First-principles data

Experimentally, Hg (solid) has a band gap of 0 eV (a metal, no gap). According to PBEsol, Hg (P6/mmm) has a calculated band gap of 0.0 eV.